Relaxed structures from a DFT study of these cases:
- C on O's site with added H near the interface of amorphous Al2O3 on amorphous InGaZn4O7
- C on O's site near the interface of amorphous Al2O3 on amorphous InGaZn4O7

They can include metastable forms and reference structures, such as a clean host or a free molecule. Learned potentials proposed many of the starting structures, and made any amorphous part.

A periodic cell (Al52CGa11In11O154Zn44, charge +4), relaxed in r2SCAN:
273
Lattice="11 0 0 0 11 0 0 0 25.5228" pbc="T T T"
O 2.224 0.297 0.089
Zn 0.573 1.305 0.068
Al 3.657 1.331 0.078
Zn 3.652 4.37 0.067
Zn 2.46 6.829 0.144
O 5.654 3.973 0.172
Al 10.682 4.602 0.328
O 8.573 7.655 0.291
Zn 10.592 7.905 0.331
Zn 5.13 8.636 0.393
Ga 6.696 0.506 0.524
In 7.378 5.716 0.483
O 3.252 8.778 0.731
O 7.022 9.72 0.652
Zn 8.685 2.352 1.4
O 3.067 5.608 1.45
O 6.085 7.162 1.478
O 4.061 1.878 1.731
O 10.505 1.648 1.781
O 0.854 7.648 2.045
O 6.969 1.392 2.148
O 7.814 4.114 2.086
In 7.808 8.461 2.134
O 10.823 4.575 2.157
In 5.767 3.209 2.275
Zn 4.51 6.526 2.442
Zn 1.4 5.792 2.518
Zn 2.382 8.888 2.498
Zn 10.866 0.012 2.721
O 9.556 9.6 2.884
Ga 3.165 0.937 3.068
Zn 0.444 2.802 3.109
O 1.786 10.665 3.085
O 4.952 4.865 3.372
O 8.744 6.951 3.414
Zn 10.542 7.941 3.412
In 9.098 4.826 3.593
O 3.755 7.943 3.568
O 2.251 2.421 3.811
O 4.579 10.983 3.817
Zn 6.412 0.753 3.905
O 7.179 9.203 3.989
O 1.977 5.448 4.425
Zn 5.163 9.021 4.428
O 5.591 2.531 4.45
Ga 8.867 10.203 4.605
O 10.29 3.329 4.662
In 3.496 3.842 4.669
O 10.446 0.283 4.761
O 0.889 8.351 4.797
Zn 5.818 5.601 4.95
Zn 2.621 7.299 5.029
Ga 7.834 7.626 5.156
Zn 1.147 10.347 5.153
O 7.754 0.523 5.338
O 7.783 4.875 5.451
O 9.848 5.957 5.524
O 6.02 7.364 5.467
Zn 4.45 0.577 5.726
In 0.518 4.714 5.793
Zn 9.577 1.702 5.882
O 9.059 8.854 5.927
O 2.594 0.262 6.119
C 8.568 5.955 6.113
O 4.739 4.513 6.189
O 5.176 9.814 6.229
In 6.543 3.151 6.289
In 10.859 7.999 6.58
O 1.959 3.56 6.697
O 3.278 7.791 6.767
Zn 6.785 10.749 6.931
Zn 1.66 1.623 6.984
O 5.521 1.453 7.166
Zn 5.319 8.155 7.231
O 8.315 2.439 7.292
O 0.751 6.258 7.376
O 0.881 9.575 7.372
Zn 2.909 9.646 7.379
O 10.845 1.471 7.517
O 8.699 5.811 7.486
Zn 4.657 4.958 8.075
Zn 2.517 6.822 8.213
O 6.368 4.065 8.347
O 6.798 9.537 8.438
Zn 9.822 2.731 8.546
O 5.412 6.738 8.523
Zn 4.231 1.22 8.623
Ga 1.906 3.817 8.56
Zn 0.165 10.847 8.594
Zn 7.165 5.787 8.738
Zn 10.354 5.831 8.717
O 2.532 2.128 8.941
Zn 6.979 2.305 8.861
O 3.862 10.331 8.938
O 0.162 4.059 9.248
O 3.052 5.09 9.165
In 8.261 8.806 9.711
O 9.586 10.373 9.66
O 2.337 7.748 9.834
O 5.706 1.37 10.009
Zn 5.644 10.246 10.034
O 8.619 2.253 10.127
O 10.325 7.133 10.118
O 7.504 6.977 10.293
O 1.204 10.98 10.255
Zn 5.398 7.237 10.378
In 2.85 9.592 10.706
Ga 8.617 0.518 10.832
Ga 0.987 7.279 10.959
In 2.14 1.683 11.05
O 4.801 8.853 11.238
O 7.325 10.253 11.172
Zn 0.302 4.379 11.323
Zn 3.379 5.097 11.296
O 6.493 3.889 11.396
Zn 10.845 10.125 11.435
Ga 5.318 2.435 11.46
O 3.642 3.177 11.51
Ga 8.255 3.529 11.47
O 9.452 4.882 11.649
Zn 8.889 6.849 11.736
O 3.49 0.289 11.832
O 1.566 5.756 11.937
O 4.87 6.149 11.941
O 1.118 8.799 11.978
O 0.622 2.663 12.086
O 9.73 0.446 12.255
O 9.318 8.624 12.474
Zn 6.334 5.31 12.846
O 8.371 2.526 13.016
Zn 4.704 7.864 13.005
Zn 7.735 9.612 13.034
O 5.612 1.552 13.141
Ga 10.177 1.999 13.223
Al 4.093 0.487 13.453
O 7.966 6.21 13.556
Zn 10.926 8.568 13.61
Zn 9.622 5.271 13.789
O 2.937 7.508 13.806
Al 1.905 6.064 13.984
Zn 4.266 3.265 14.146
O 2.667 4.426 14.149
O 0.102 6.656 14.105
O 6.356 8.334 14.064
Ga 6.989 2.344 14.231
Zn 1.576 2.674 14.167
O 3.184 1.651 14.292
O 10.448 3.683 14.347
O 6.141 4.047 14.347
O 4.197 9.926 14.336
O 0.27 1.198 14.383
O 7.182 10.672 14.575
O 1.173 9.559 14.783
Al 2.8 8.86 14.928
Al 7.562 7.303 14.957
Al 5.773 9.755 15.256
Al 0.346 10.945 15.54
O 7.762 1.868 15.817
O 9.104 7.787 15.769
O 1.658 5.976 15.859
O 9.675 10.394 15.927
Al 8.093 0.158 16.002
O 4.272 5.702 15.968
Al 0.036 6.747 15.971
Al 10.712 3.76 16.093
Al 2.848 4.504 16.111
Al 5.84 4.776 16.09
O 1.449 3.241 16.215
O 4.579 3.247 16.173
O 6.764 6.375 16.184
O 5.32 0.146 16.54
O 10.024 5.39 16.503
O 3.148 8.364 16.57
O 6.445 8.903 16.669
O 0.889 0.497 17.034
O 7.35 4.148 17
Al 9.708 8.952 16.974
Al 4.821 1.775 17.12
O 0.302 8.172 17.056
O 9.817 2.855 17.24
Al 3.545 6.507 17.43
Al 1.591 1.967 17.496
Al 7.927 2.52 17.565
Al 8.545 5.317 17.552
O 7.722 0.019 17.748
Al 6.436 7.446 17.778
Al 1.89 8.628 17.833
O 3.26 1.521 17.922
O 2.993 4.764 17.879
Al 6.076 10.239 17.977
O 6.142 2.318 18.227
O 5.061 6.495 18.407
O 7.807 6.597 18.529
O 2.438 7.194 18.633
O 9.46 9.427 18.668
O 2.203 10.024 18.828
O 1.076 2.923 18.886
O 5.937 8.794 19.037
O 8.773 1.901 19.123
Al 10.194 3.053 19.113
O 9.188 4.568 19.101
Al 3.309 0.332 19.236
O 5.069 0.108 19.318
Al 8.934 0.137 19.262
Al 2.471 4.159 19.417
Al 5.723 3.111 19.73
O 3.911 3.133 20.068
O 6.466 4.697 20.071
O 1.153 5.259 20.082
Al 5.207 5.941 20.086
O 0.72 8.392 20.139
Al 9.994 8.511 20.07
Al 8.194 5.619 20.151
O 10.672 0.232 20.269
Al 2.03 6.942 20.333
Al 1.188 10.126 20.414
O 9.306 7.011 20.471
O 3.586 5.615 20.65
Al 5.02 8.671 20.556
O 7.742 10.796 20.577
O 2.442 0.436 20.786
Al 6.088 0.353 20.841
O 10.561 2.997 20.961
O 3.291 8.369 20.971
O 5.851 2.065 21.147
O 5.857 7.192 21.18
Al 0.606 4.322 21.438
Al 10.761 1.394 21.69
O 9.525 9.186 21.675
O 5.308 9.992 21.675
Al 4.179 2.636 21.822
O 8.403 5.527 22.025
O 2.223 3.729 22.091
O 1.83 6.631 22.142
Al 9.03 7.281 22.201
Al 8.384 10.466 22.252
O 0.972 10.054 22.351
Al 3.308 5.362 22.502
Al 2.366 0.307 22.578
O 9.259 1.088 22.556
Al 2.952 8.105 22.728
O 3.953 1.161 22.8
O 4.701 4.075 22.79
O 6.847 0.324 23.038
O 1.076 1.588 23.011
O 10.826 4.802 22.976
Al 5.96 7.259 23.048
O 7.65 7.9 23.055
O 4.197 6.88 23.169
Al 9.001 4.545 23.311
O 10.421 7.494 23.316
O 7.583 3.358 23.373
Al 10.614 9.324 23.355
Al 5.09 10.591 23.397
O 3.272 9.86 23.507
Al 7.927 1.644 23.563
Al 0.806 6.358 23.635
Al 1.693 3.268 23.813
Al 6.056 4.183 23.895
O 8.956 9.919 23.941
O 2.348 5.116 24.121
O 6.478 5.863 24.104
O 5.797 8.878 24.128
O 1.908 7.891 24.203
Al 7.716 8.847 24.594
O 3.066 2.738 24.82
Al 2.144 9.57 25.011
O 5.093 0.415 25.121
O 0.433 3.188 25.132
O 9.066 4.732 25.11
O 0.313 9.597 25.073
O 8.05 1.5 25.3
O 0.392 6.138 25.423

A periodic cell (Al52CGa11In11O154Zn44, charge +2), relaxed in r2SCAN:
273
Lattice="11 0 0 0 11 0 0 0 25.5228" pbc="T T T"
O 2.191 0.314 0.015
Al 3.628 1.351 0.031
Zn 3.582 4.389 0.022
Zn 0.559 1.315 0.161
O 5.53 3.898 0.159
O 8.556 7.747 0.181
Al 10.686 4.575 0.338
Zn 2.276 6.939 0.331
Zn 10.52 7.896 0.378
Zn 5.096 8.636 0.376
Ga 6.652 0.501 0.503
In 7.546 5.818 0.623
O 7.004 9.729 0.595
O 3.217 8.824 0.776
Zn 8.635 2.315 1.378
O 3.003 5.589 1.43
O 6.026 7.193 1.443
O 3.98 1.88 1.691
O 10.434 1.56 1.818
O 7.761 3.993 2.02
O 6.895 1.374 2.116
O 10.852 4.467 2.143
O 0.887 7.586 2.068
In 7.748 8.461 2.127
In 5.712 3.184 2.25
Zn 4.47 6.5 2.359
Zn 1.376 5.693 2.563
O 8.717 6.632 2.619
Zn 2.369 8.867 2.593
Zn 10.71 10.886 2.737
Ga 3.09 0.943 3.016
O 9.552 9.361 2.969
O 1.696 10.681 2.997
Zn 0.357 2.754 3.154
O 4.843 4.832 3.312
Zn 10.477 7.647 3.44
In 8.989 4.783 3.562
O 3.821 7.901 3.598
O 6.995 9.607 3.696
Zn 6.376 0.604 3.83
O 2.179 2.399 3.813
O 4.441 10.968 3.798
O 5.488 2.46 4.438
O 1.972 5.455 4.448
Zn 5.247 9.002 4.414
Ga 8.704 10.019 4.626
O 10.217 3.354 4.707
In 3.438 3.824 4.664
O 10.342 0.152 4.777
Zn 5.713 5.746 4.776
O 1.013 8.431 4.764
O 9.986 6.326 5.016
Zn 2.655 7.288 5.05
Zn 1.177 10.405 5.01
O 7.538 4.964 5.133
O 7.735 0.458 5.408
O 6.329 7.391 5.478
Zn 4.409 0.649 5.651
In 0.375 4.852 5.732
Ga 8.108 6.824 5.743
Zn 9.471 1.591 5.876
O 8.937 8.63 5.856
O 2.536 0.271 6.119
O 4.703 4.613 6.113
In 6.522 3.288 6.17
O 5.058 9.799 6.215
In 10.872 8.074 6.474
O 1.796 3.579 6.645
O 3.343 7.699 6.802
Zn 1.546 1.627 6.949
Zn 6.672 10.775 6.917
O 5.503 1.512 7.108
O 8.298 2.571 7.205
Zn 5.401 8.126 7.198
Zn 2.994 9.64 7.303
O 0.605 6.267 7.401
O 10.755 1.361 7.534
O 0.97 9.386 7.579
C 8.557 6.613 7.688
Zn 4.663 5.141 7.954
O 8.859 5.525 8.21
Zn 2.393 6.919 8.249
O 6.287 4.086 8.363
Zn 9.825 2.735 8.508
Ga 1.946 3.824 8.489
O 6.753 9.608 8.452
Zn 4.231 1.214 8.569
O 5.522 6.782 8.589
Zn 0.132 10.751 8.612
Zn 6.962 2.294 8.717
O 2.534 2.124 8.876
O 3.892 10.33 8.923
In 8.392 8.476 9.047
O 3.049 5.132 9.095
Zn 10.664 5.837 9.086
O 0.248 3.974 9.313
Zn 6.881 5.442 9.545
O 9.52 10.161 9.653
O 5.696 1.432 9.937
O 8.605 2.205 10.038
O 2.471 7.69 9.967
Zn 5.729 10.292 10.076
O 1.183 10.978 10.25
O 10.502 7.117 10.435
Zn 5.41 7.45 10.378
O 7.485 7.042 10.472
Ga 8.612 0.421 10.737
In 2.862 9.66 10.673
In 2.136 1.711 10.977
Zn 3.461 5.146 11.201
Ga 1.172 7.305 11.189
O 6.595 3.969 11.291
O 4.786 8.959 11.319
O 7.196 10.511 11.35
Ga 5.354 2.487 11.386
O 3.682 3.227 11.45
Ga 8.348 3.448 11.426
Zn 0.378 4.394 11.417
Zn 10.791 10.008 11.405
O 9.503 4.832 11.644
O 3.496 0.367 11.808
Zn 8.928 7.061 11.78
O 4.941 6.186 11.903
O 9.85 0.55 12.065
O 1.694 5.725 12.055
O 1.225 8.89 12.084
O 0.744 2.688 12.169
O 9.399 8.771 12.63
Zn 6.421 5.368 12.819
O 8.399 2.514 13.012
Zn 4.743 7.882 13.012
Zn 7.716 9.682 13.011
O 5.603 1.662 13.118
Ga 10.218 1.986 13.182
Al 4.112 0.521 13.424
O 8.037 6.269 13.547
Zn 9.684 5.299 13.719
Zn 10.993 8.636 13.709
O 2.996 7.52 13.848
Al 1.987 6.056 14.028
Zn 4.309 3.26 14.114
O 0.175 6.682 14.131
O 6.391 8.366 14.076
Ga 7.021 2.369 14.223
Zn 1.61 2.663 14.166
O 2.726 4.413 14.21
O 3.213 1.639 14.335
O 10.472 3.71 14.337
O 6.194 4.093 14.322
O 4.233 9.962 14.327
O 0.244 1.216 14.418
O 7.186 10.723 14.598
Al 2.857 8.893 14.946
O 1.24 9.612 14.864
Al 7.605 7.337 14.954
Al 5.796 9.786 15.265
Al 0.367 10.985 15.588
O 7.783 1.897 15.822
O 9.127 7.8 15.791
O 1.724 5.986 15.903
O 9.697 10.408 15.943
Al 8.119 0.185 16.011
O 4.311 5.706 15.986
Al 0.096 6.744 15.989
Al 10.733 3.772 16.079
Al 2.909 4.474 16.133
Al 5.88 4.8 16.067
O 1.469 3.251 16.228
O 4.62 3.255 16.155
O 6.797 6.402 16.174
O 10.067 5.407 16.521
O 5.326 0.158 16.559
O 3.196 8.379 16.585
O 6.451 8.922 16.68
O 7.376 4.178 16.99
Al 9.736 8.96 16.98
O 0.867 0.546 17.091
Al 4.839 1.79 17.12
O 0.334 8.182 17.063
O 9.836 2.88 17.236
Al 3.554 6.502 17.43
Al 1.608 2.005 17.527
Al 8.567 5.351 17.545
Al 7.947 2.554 17.562
O 7.737 0.026 17.749
Al 6.441 7.464 17.778
Al 1.924 8.635 17.834
O 3.278 1.538 17.925
O 3.038 4.747 17.905
Al 6.087 10.256 17.992
O 6.164 2.341 18.218
O 5.07 6.512 18.413
O 7.815 6.617 18.531
O 2.45 7.194 18.633
O 9.474 9.431 18.667
O 2.227 10.034 18.822
O 1.093 2.955 18.913
O 5.941 8.807 19.046
O 8.788 1.915 19.109
Al 10.207 3.076 19.105
O 9.185 4.582 19.093
Al 3.329 0.345 19.243
O 5.091 0.14 19.327
Al 8.946 0.149 19.254
Al 2.507 4.194 19.472
Al 5.744 3.106 19.733
O 3.941 3.119 20.087
O 6.475 4.698 20.058
O 1.139 5.297 20.07
Al 5.206 5.931 20.084
O 0.731 8.408 20.126
Al 10.003 8.507 20.064
Al 8.193 5.627 20.153
O 10.675 0.251 20.257
Al 2.026 6.962 20.337
Al 1.187 10.142 20.41
O 9.33 7.001 20.468
O 3.578 5.588 20.63
Al 5.027 8.652 20.565
O 7.75 10.798 20.558
O 2.445 0.429 20.781
Al 6.104 0.353 20.874
O 10.54 3.028 20.943
O 3.3 8.347 20.977
O 5.894 2.076 21.157
O 5.858 7.171 21.181
Al 0.58 4.357 21.422
Al 10.744 1.425 21.669
O 9.532 9.189 21.651
O 5.293 9.986 21.661
Al 4.231 2.639 21.842
O 2.201 3.752 22.045
O 8.382 5.545 22.027
O 1.832 6.64 22.141
Al 9.029 7.294 22.195
Al 8.401 10.476 22.229
O 0.961 10.06 22.351
O 9.233 1.121 22.519
Al 3.292 5.343 22.506
Al 2.352 0.316 22.574
Al 2.967 8.079 22.748
O 3.956 1.151 22.774
O 4.713 4.09 22.806
O 1.064 1.607 22.946
O 6.833 0.321 22.992
O 10.802 4.803 22.968
O 7.633 7.941 23.005
Al 5.972 7.229 23.075
O 4.209 6.841 23.159
Al 8.968 4.569 23.333
O 10.433 7.492 23.292
O 7.558 3.378 23.392
Al 10.617 9.316 23.364
Al 5.069 10.568 23.386
Al 7.898 1.659 23.539
O 3.259 9.849 23.496
Al 0.819 6.352 23.653
Al 1.644 3.263 23.772
O 8.964 9.946 23.902
Al 6.044 4.216 23.98
O 2.286 5.095 24.09
O 5.763 8.872 24.101
O 6.527 5.884 24.197
O 1.93 7.87 24.226
Al 7.699 8.888 24.556
O 3.021 2.736 24.756
Al 2.127 9.57 25.015
O 5.057 0.414 25.086
O 0.397 3.154 25.111
O 9.078 4.733 25.12
O 0.299 9.556 25.087
O 8.022 1.47 25.267
O 0.351 6.138 25.428

A periodic cell (Al52CGa11In11O154Zn44, charge +4), relaxed in r2SCAN:
273
Lattice="11 0 0 0 11 0 0 0 25.5228" pbc="T T T"
Al 3.628 1.294 0.028
O 0.343 6.075 0.021
O 2.209 0.247 0.084
Zn 0.525 1.204 0.089
Zn 3.548 4.21 0.132
O 5.49 3.756 0.155
Al 10.63 4.503 0.309
O 8.629 7.775 0.251
Ga 6.665 0.479 0.502
Zn 10.611 7.869 0.499
Zn 5.204 8.77 0.474
In 7.576 5.848 0.655
O 3.3 8.76 0.729
O 7.054 9.718 0.675
O 3.122 5.704 1.259
Zn 8.678 2.223 1.381
O 6.044 7.249 1.459
O 3.978 1.851 1.687
O 10.462 1.456 1.789
O 7.784 3.855 1.995
O 6.885 1.306 2.139
O 10.873 4.39 2.109
Zn 1.344 5.821 2.095
In 5.75 3.133 2.232
In 7.819 8.41 2.228
O 0.763 7.673 2.259
Zn 4.531 6.482 2.351
Zn 2.391 8.79 2.462
O 8.525 6.462 2.55
Zn 10.716 10.8 2.728
Ga 3.075 0.887 2.978
O 1.722 10.576 3.038
Zn 0.41 2.686 3.092
O 9.577 9.27 3.203
O 4.968 4.836 3.304
In 9.043 4.696 3.458
O 3.858 7.893 3.583
Zn 6.425 0.496 3.806
O 2.212 2.34 3.825
Zn 10.619 7.694 3.827
O 4.444 10.918 3.805
O 7.049 9.506 3.85
O 2.012 5.48 4.257
Zn 5.185 9.075 4.317
O 5.323 2.392 4.478
In 3.465 3.872 4.59
O 10.386 0.27 4.705
O 10.281 3.32 4.665
Zn 5.92 5.7 4.772
Ga 8.796 10.069 4.79
Zn 2.645 7.246 4.92
O 9.916 6.218 5.01
Zn 1.148 10.412 5.022
O 7.618 4.599 5.104
O 0.995 8.409 5.144
O 7.735 0.551 5.37
Zn 4.359 0.855 5.53
In 0.477 4.841 5.56
Zn 9.548 1.724 5.782
O 6.821 7.069 5.779
O 4.764 4.642 6.056
Ga 8.362 6.097 6.077
O 2.55 0.19 6.214
In 6.489 3.142 6.167
O 5.282 9.657 6.187
O 1.955 3.634 6.537
C 9.501 9.182 6.598
O 3.078 7.873 6.787
Zn 6.706 10.893 6.92
Zn 1.72 1.74 6.962
O 5.417 1.456 7.11
O 10.608 9.681 7.098
In 0.997 7.984 7.225
Zn 6.083 8.153 7.198
O 9.005 8.196 7.211
Zn 3.605 9.751 7.162
O 8.243 2.406 7.269
O 10.849 1.62 7.413
O 0.75 5.931 7.4
O 8.684 5.492 7.779
Zn 4.642 4.888 7.928
O 6.272 4.021 8.337
Ga 1.809 4.159 8.348
Zn 9.747 2.918 8.405
O 6.869 9.604 8.425
O 5.367 6.847 8.543
Zn 3.419 7.092 8.543
Zn 10.979 0.19 8.625
Zn 4.195 1.402 8.639
Zn 10.277 5.84 8.729
Zn 7.007 2.305 8.82
O 2.535 2.401 8.873
Zn 7.136 5.624 8.936
O 3.957 10.459 8.922
O 3.141 5.207 9.103
O 0.13 4.062 9.235
O 1.913 8.128 9.251
In 8.476 8.717 9.468
O 9.58 10.438 9.712
O 5.716 1.439 9.993
O 10.215 7.321 9.975
Zn 5.692 10.279 10.037
O 1.174 0.133 10.143
O 8.621 2.284 10.13
O 7.504 7.032 10.301
Zn 5.564 7.307 10.479
In 2.801 9.757 10.575
Ga 0.921 7.407 10.692
Ga 8.551 0.536 10.854
In 2.144 1.867 10.946
Zn 0.313 4.429 11.241
Zn 3.399 5.181 11.238
O 4.642 8.854 11.155
O 7.306 10.236 11.192
Ga 5.368 2.542 11.423
O 6.549 4 11.368
O 1.565 5.869 11.441
Zn 10.858 10.215 11.431
Ga 8.309 3.585 11.455
O 3.693 3.284 11.554
O 9.476 4.977 11.648
O 3.443 0.404 11.752
Zn 8.85 6.926 11.776
O 1.184 8.849 11.804
O 4.895 6.206 11.977
O 0.629 2.739 12.092
O 9.711 0.493 12.261
O 9.415 8.64 12.523
Zn 6.372 5.358 12.879
O 8.379 2.611 13.025
Zn 4.691 7.948 12.995
Zn 7.796 9.635 13.04
O 5.631 1.61 13.088
Ga 10.174 2.053 13.215
Al 4.09 0.576 13.366
Zn 0.071 8.525 13.548
O 8.007 6.25 13.598
Zn 9.71 5.353 13.798
O 2.976 7.595 13.888
Zn 4.241 3.343 14.072
O 6.361 8.365 14.051
O 3.17 1.732 14.208
Ga 6.987 2.371 14.225
Zn 1.548 2.739 14.159
O 2.637 4.498 14.22
O 0.273 6.661 14.23
O 4.224 10.023 14.265
O 0.232 1.272 14.415
O 10.472 3.739 14.37
O 6.112 4.072 14.354
Al 2.086 6.17 14.378
O 7.19 10.696 14.572
O 1.186 9.652 14.685
Al 2.822 9.025 14.931
Al 7.55 7.343 14.997
Al 5.769 9.798 15.254
Al 0.323 10.974 15.518
O 7.742 1.89 15.819
O 9.09 7.782 15.83
O 9.664 10.414 15.923
Al 8.085 0.18 16.009
O 4.24 5.661 16.029
Al 10.713 3.758 16.12
Al 5.844 4.79 16.098
O 1.752 6.041 16.142
Al 0.073 6.766 16.09
O 4.531 3.22 16.166
Al 2.935 4.345 16.244
O 6.705 6.399 16.179
O 1.452 3.227 16.265
O 5.314 0.154 16.546
O 10.058 5.399 16.561
O 3.148 8.554 16.56
O 6.415 8.906 16.67
O 0.904 0.469 17.018
O 7.356 4.172 16.985
Al 9.702 8.986 16.987
Al 4.807 1.764 17.145
O 0.318 8.25 17.056
O 9.806 2.854 17.252
Al 1.569 1.935 17.549
Al 3.468 6.397 17.506
Al 7.917 2.539 17.573
Al 8.546 5.332 17.58
O 7.71 0.01 17.748
Al 6.38 7.441 17.792
Al 1.921 8.687 17.829
O 3.251 1.516 17.957
O 3.035 4.662 18.001
Al 6.06 10.232 17.997
O 6.13 2.348 18.22
O 5.016 6.479 18.448
O 7.763 6.593 18.541
O 2.414 7.222 18.634
O 9.45 9.425 18.684
O 1.05 2.886 18.939
O 2.197 10.044 18.874
O 8.756 1.893 19.125
Al 10.172 3.054 19.139
O 9.148 4.559 19.114
O 5.899 8.778 19.055
O 5.087 0.131 19.336
Al 8.92 0.129 19.272
Al 3.319 0.339 19.292
Al 2.462 4.115 19.561
Al 5.72 3.084 19.755
O 6.438 4.681 20.085
O 1.098 5.277 20.073
Al 5.167 5.907 20.128
O 0.695 8.384 20.145
Al 9.969 8.491 20.084
O 3.918 3.064 20.154
Al 8.156 5.608 20.178
O 10.663 0.235 20.295
Al 1.967 6.947 20.339
Al 1.171 10.116 20.445
O 9.293 6.982 20.487
Al 4.991 8.627 20.585
O 7.742 10.759 20.574
O 3.539 5.559 20.672
O 2.438 0.408 20.828
Al 6.103 0.319 20.898
O 10.499 3.039 20.976
O 3.262 8.317 20.982
O 5.909 2.049 21.174
O 5.777 7.146 21.263
Al 0.506 4.399 21.459
Al 10.72 1.429 21.681
O 9.516 9.156 21.683
O 5.266 9.96 21.672
Al 4.28 2.587 21.887
O 8.347 5.524 22.042
O 2.11 3.757 22.062
O 1.785 6.616 22.169
Al 9.023 7.267 22.229
Al 8.405 10.463 22.251
O 0.996 9.956 22.378
O 9.212 1.117 22.527
Al 3.22 5.299 22.509
Al 2.353 0.274 22.605
Al 2.837 8.123 22.719
O 3.961 1.119 22.823
O 4.669 4.075 22.833
O 6.819 0.298 22.991
O 1.043 1.543 22.963
O 10.756 4.803 23.023
Al 5.952 7.239 23.149
O 7.639 7.879 23.085
Al 8.925 4.543 23.342
O 4.124 6.876 23.307
O 10.414 7.465 23.346
O 7.51 3.362 23.395
Al 10.614 9.278 23.411
Al 5.074 10.523 23.407
Al 7.869 1.648 23.537
O 3.253 9.82 23.523
Al 1.592 3.212 23.771
Al 0.792 6.34 23.767
O 8.968 9.943 23.922
Al 6.008 4.188 24.016
O 2.279 5.078 24.121
O 5.788 8.877 24.14
O 6.435 5.868 24.277
O 1.878 7.852 24.256
Al 7.75 8.864 24.613
O 2.956 2.664 24.762
O 5.061 0.353 25.116
O 0.335 3.078 25.083
O 9.024 4.71 25.117
Al 2.127 9.513 25.056
O 0.298 9.566 25.131
Zn 3.209 6.802 25.19
O 8.017 1.444 25.262
